DFT results

DD-r2SCAN gives the lithium–tin complex (Li(Zn)–Sn(In)) in monoclinic InGaZnO4 [No. 10] (ordered-cation cell, In site, coordination number 6 (O), d_avg = 2.19 Å, M = 1 μB (q = +1), M = 0 μB (q = 0), metastable at q = +1) (remark: the pair isn't bound at some charges; such values missed their lab check) an effective phonon frequency ħΩ for charge state +1 in the +1/0 configuration coordinate diagram of 29 meV, a Franck–Condon shift dFC in charge state 0, from the geometry of charge state +1 of 1.33 eV, a Huang–Rhys factor for lattice relaxation after the charge-state change +1 → 0, evaluated in charge state 0 of 36, an effective phonon frequency ħΩ for charge state 0 in the +1/0 configuration coordinate diagram of 33 meV and an emission FWHM at 0 K for electron capture in charge state +1 of 0.54 eV. DFT (r2SCAN) predicts that C on O's site in monoclinic ZrO2 [P21/c] (on the O site with 3 Zr neighbours at a mean 2.09 Å, net spin 1 μB at charge +5 and 0 μB at charge +4, in a metastable form at charge +5) (remark: it has rearranged away from the named sites; one charge is never the lowest (negative U); such values missed their lab check) has an effective phonon frequency ħΩ for charge state +5 in the +5/+4 configuration coordinate diagram of 79 meV, a Franck–Condon shift dFC in charge state +4, from the geometry of charge state +5 of 1.75 eV, a Huang–Rhys factor for lattice relaxation after the charge-state change +5 → +4, evaluated in charge state +4 of 37, an effective phonon frequency ħΩ for charge state +4 in the +5/+4 configuration coordinate diagram of 43 meV and an emission FWHM at 0 K for electron capture in charge state +5 of 0.45 eV. hybrid DFT (HSE06) gives a sodium-for-indium substitution in bixbyite In2O3 (In site surrounded by 6 O atoms averaging 2.18 Å away, m_tot(q = -1) = 1 μB, m_tot(q = -2) = 0 μB) (remark: one charge is never the lowest (negative U); such values missed their lab check) an effective phonon frequency ħΩ for charge state -1 in the -1/-2 configuration coordinate diagram of 25 meV, a Franck–Condon shift dFC in charge state -2, from the geometry of charge state -1 of 1.17 eV, a Huang–Rhys factor for lattice relaxation after the charge-state change -1 → -2, evaluated in charge state -2 of 33 and an effective phonon frequency ħΩ for charge state -2 in the -1/-2 configuration coordinate diagram of 31 meV. DFT (r2SCAN) predicts that Mg on Hf's site next to a vacancy of O in HfZrO4 [Pc] (on the O site with 2 Hf + 1 Zr neighbours at a mean 2.11 Å, net spin 0 μB at charge +2 and 1 μB at charge +1) (remark: one charge is never the lowest (negative U); one vibration describes it poorly; such values missed their lab check) has an effective phonon frequency ħΩ for charge state +2 in the +2/+1 configuration coordinate diagram of 57 meV and an effective phonon frequency ħΩ for charge state +1 in the +2/+1 configuration coordinate diagram of 26 meV.